DFT results

Formula; Symmetry; Case; Functional; Remark; Result
pristine Cu(111); -; "reaction [C2H3O2]* + MoCl5 → Cl* + [C2H3O2]MoCl4* at a full inhibitor layer of acetic acid (bound by AcOH → C2H3O2* + ½ H2; 6.7 per nm²), simulation cell cross-section 1.48 nm²"; optB88-vdW//r2SCAN+rVV10; not checked against measurements; reaction energy from the separated reactants to the adsorbed products -0.77 eV
bare C54-TiSi2(001); -; "reaction Hf(OtBu)4 → C16H35HfO4* + H* (by C-H scission; Hf(OtBu)4 = tetrakis(tert-butoxo)hafnium), 1.57 nm² cell, gas at 10 Pa"; transition-state theory on rev-vdW-DF2//r2SCAN+rVV10; "this method missed its lab check on sticking probabilities; assumes that the H is carried off; the slab has a lower form; with estimated vibrations"; "log10 of the net rate per site in s⁻¹ at 150 °C, ignoring competing reactions 3.8; log10 of the net rate per site in s⁻¹ at 250 °C, ignoring competing reactions 4.0; log10 of the net rate per site in s⁻¹ at 350 °C, ignoring competing reactions 4.0; log10 of the net rate per site in s⁻¹ at 450 °C, ignoring competing reactions 4.0"
the gas-phase dissociative ionization e⁻ + ZnMe(iPr) → ZnMe⁺ + iPr + 2 e⁻; -; -; PBE0-D3(BJ)//ωB97X-D3(BJ); not checked against measurements; 0 K thermochemical threshold energy 9.80 eV
gas-phase dissociative ionization e⁻ + SnHMe2 → SnMe2 + H⁺ + 2 e⁻; -; -; r2SCAN-D4//ωB97X-D3(BJ); not checked against measurements; 0 K thermochemical threshold energy 15.65 eV
(102)[010] symmetrical tilt grain boundary in SnO2 with the rutile structure; -; -; r2SCAN meta-GGA; from thin grains and few k-points, so it can be tenths of an eV off; "E_HOMO − E_VBM,bulk 0.04 eV; lowest unoccupied state energy referenced to the bulk conduction-band minimum -0.15 eV"
interstitial H in amorphous Ga-Zn oxide (Ga:Zn = 1:5); -; 150-atom sample no. 4; r2SCAN + transition-state theory; "a learned potential made the glass; the activation energy is too high, to judge by measurements"; "log10 of the defect diffusion coefficient in cm²/s at 100 °C, with the Fermi level at the CBM and trapping at charge -1 -15.2; log10 of the defect diffusion coefficient in cm²/s at 200 °C, with the Fermi level at the CBM and trapping at charge -1 -12.2; log10 of the defect diffusion coefficient in cm²/s at 300 °C, with the Fermi level at the CBM and trapping at charge -1 -10.3; log10 of the defect diffusion coefficient in cm²/s at 400 °C, with the Fermi level at the CBM and trapping at charge -1 -9.0"
HfSiO4; I41/amd; vacancy of Si, net spin 2 μB at charge 0 and 1 μB at charge -1; DD-r2SCAN + one-dimensional multiphonon theory with HSE06 coupling; "the same atoms are lower as another defect; from an extrapolated curve; other routes probably dominate; such values missed their lab check badly, and real capture can be far faster"; direct NMP hole capture cross section, 300 K, charge state -1 9e-20 cm²
diamond cubic Si; Fd-3m; Sb_Si–v_Si, charge 0, spin 1/2, about Cs symmetry, nucleus: Si with 3 Si at 2.36 to 2.50 Å, 3.67 Å from the atom with the most spin, mean of 2 alike; HSE06 hybrid DFT; "the ground state is unsure; the isotropic part lacks core polarization"; "²⁹Si principal hyperfine coupling constant (smallest in magnitude) -11.5 MHz; ²⁹Si principal hyperfine coupling constant (intermediate in magnitude) -12.7 MHz; largest-magnitude principal value of the ²⁹Si hyperfine tensor -15.7 MHz"
gas-phase dissociative ionization e⁻ + dmap → (CH3)2NCH2CHCH3 + O⁺ + 2 e⁻; -; parent molecule: 1-dimethylamino-2-propoxyl radical; r2SCAN-D4//ωB97X-D3(BJ); not checked against measurements; 0 K thermochemical threshold energy 17.91 eV
gas-phase reaction Pt(Me-amd)2 + H2O → Pt(OH)(Me-amd) + HMe-amd; -; Me-amd: N,N'-dimethylacetamidinato; r2SCAN-D4//PBE0-D3(BJ); not checked against measurements; reaction enthalpy change, ΔH_rxn (298 K) 134.3 kJ mol⁻¹
LaIrAs; I41md; geometry optimized at the r²SCAN level; LAK + Boltzmann transport with a constant mean free path; the same calculation in r2SCAN missed its lab check; "1/(e·abs(mean RH)) at 295 K 2.42 ×10²² cm⁻³; Hall mobility μH at 295 K per nanometer of mean free path 1.18 cm²/(V s)"
otherwise H-saturated Ge(001)(2×1); -; "reaction Ge2H6(g) → GeH3* + GeH3* (dissociative adsorption; GeH3 goes to the Ge atom and GeH3 to the Si atom) at the two atoms of one dimer (bare Ge and bare Si), periodic surface cell, 2.56 nm²"; HSE06-D3(BJ)//r2SCAN+rVV10 with a ωB97M-V cluster correction; "r2SCAN+rVV10 missed its lab check on barriers; other bonds change too; the product isn't quite the equation's"; activation energy of the reverse reaction 1.46 eV
one Zn atom on free-standing monolayer h-BN with an isolated B vacancy, rim-substituted by 3 O atoms; -; -; HSE06+rVV10 on r2SCAN+rVV10 geometries; the same calculation in r2SCAN+rVV10 missed its lab check; "binding strength at the deepest site, measured from the isolated atom (positive if bound) 0.15 eV; relative energy of the permeation transition state (reference: isolated atom) 5.13 eV; energy relative to an adatom on the pristine sheet at its deepest site -0.01 eV; ETS for penetration vs. adatom on the pristine sheet 5.27 eV"
(001)-oriented polar orthorhombic Hf0.5Zr0.5O2 (space group Pca2_1) between short-circuited (110)-oriented tungsten electrodes; -; 8 cation planes thick, ordered alloy, bcc W strained to fit the film, abrupt single-domain model, polarization counted from cubic fluorite, with 1/6 O removed for each outermost cation at its top interface, polarized away from the top interface, planes counted from the interface that the polarization points away from; r2SCAN+rVV10; not checked against measurements; "mean Bader charge per cation in cation plane 7 2.66 e; mean Bader charge per cation in cation plane 8 2.28 e"
gas-phase reaction MoOCl4 + SiH3OH → MoO(OSiH3)Cl3 + HCl; -; "second reactant: a molecular model of a lone silanol, in its smallest model; surface modeled: silica"; ωB97X-D3(BJ); -; "activation entropy ΔS‡ at 298 K and 1 bar for the singlet pathway from isolated reactants -167.8 J/(mol K); vibrational zero-point component of Δ‡H on the singlet PES referenced to the separated reactants -7.0 kJ mol⁻¹"
gas-phase dissociative electron attachment e⁻ + Hnacnac → CH3NC(CH3)CHC(CH3)NH + CH3⁻; -; parent molecule: N,N'-dimethyl-2,4-pentanediimine (enamine); r2SCAN-D4//ωB97X-D3(BJ); not checked against measurements; 0 K thermochemical threshold energy 3.00 eV
interstitial chlorine in amorphous indium zinc oxide (In:Zn = 1:3); -; at a site where it rests at charge -1 as a chloride ion, with Cl bonded to Zn at 2.42 Å, Zn at 2.48 Å, Zn at 2.49 Å, Zn at 2.65 Å, Fermi level at the conduction band minimum, against ½Cl2; DD-PBE0; "a learned potential made the glass; not checked against measurements; one site in one model"; formation energy in charge state -1 -0.45 eV
gaseous Zr(OMe)4(NH3); -; name: amminetetramethoxozirconium; r2SCAN-D4//ωB97X-D3(BJ); not checked against measurements; "vertical ionization energy 8.22 eV; IE_ad 7.83 eV"
H atom transfer from adsorbed (CH3)3CN to the Al-terminated Al3Ta(110) surface, leaving CH3C(CH2)(CH3)N*; -; -; r2SCAN+rVV10//rev-vdW-DF2; the same calculation in rev-vdW-DF2 missed its lab check; barrier height from the adsorbed reactant to the transition state 1.98 eV
one Cs atom on free-standing monolayer 1H-WS2 with one W vacancy; -; where it lands, in a periodic sheet of 80 atoms; HSE06+rVV10 on r2SCAN+rVV10 geometries; -; "E_HOMO − E_vac (atom side) -4.52 eV; energy of the lowest unoccupied state referenced to the atom-side vacuum level -3.87 eV"
gas-phase dissociative electron attachment e⁻ + InCl2(StBu) → InCl2⁻ + StBu; -; -; B2GP-PLYP-D3(BJ)//ωB97X-D3(BJ); not checked against measurements; 0 K thermochemical threshold energy -0.41 eV
a-Ga2O3; -; "O atom (bonded to 4 Ga; 2.96 Å from the defect) at interstitial H (charge -1; as a hydroxyl; nearest metals Ga at 2.4 Å, Ga at 2.4 Å, Ga at 2.5 Å, Ga at 2.8 Å and Ga at 3.2 Å)"; r2SCAN meta-GGA; "not checked against measurements; a learned potential made the glass; metals trap two of the electrons, and in HSE06 such forms are almost never as stable as charge +1; includes a lasting rearrangement of the glass; without the cell's charged background, about 0.2 eV higher per unit of positive charge; with the core hole its sign may differ"; "O 1s XPS binding energy shift (initial-state approximation) referenced to the mean of all O sites in the defect-free film 0.14 eV; O 1s binding energy shift without final-state effects, relative to the same atom in the absence of the defect -0.53 eV"
amorphous indium gallium zinc oxide with an atomic ratio of In:Ga:Zn = 2:3:1; -; "O vacancy holding two H (charge +1; as H2; the missing O was bonded to 1 In, 2 Ga and 1 Zn; nearest metals Ga at 2.1 Å, Ga at 2.3 Å, In at 2.4 Å, Zn at 2.8 Å and Ga at 3.4 Å)"; LAK on r2SCAN geometries; "not checked against measurements; a learned potential made the glass; this form is never the stable one in HSE06"; "rms width of the whole ESR spectrum from In, Ga and H hyperfine coupling 111.1 mT; root-mean-square width of the entire electron spin resonance spectrum arising from indium, gallium and hydrogen hyperfine interactions (neglecting the nucleus that broadens it most) 42.1 mT; effective fraction of the ~170-atom cell over which the spin is delocalised (participation ratio) 0.032"
the gas-phase ion-pair formation e⁻ + HfMe2 → HfMe⁺ + CH3⁻ + e⁻; -; -; CCSD(T)//ωB97X-D3(BJ); "not checked against measurements; the spin-orbit correction may lower a closed shell slightly too much"; 0 K thermochemical threshold energy 9.46 eV